YInAlN3 (space group P3m1), -3% biaxial strain in the (0001) plane / WC (remark: doubtful) / reciprocal of the direction-averaged inverse hole effective mass: 0.643 m_e
In4Ga3As7 (space group R3m), -2% biaxial strain in the (0001) plane / DFT-PBEsol / E_strained − E_unstrained: 8.155 meV/atom / average in-plane stress (σxx + σyy)/2 (tensile > 0): -2.636 GPa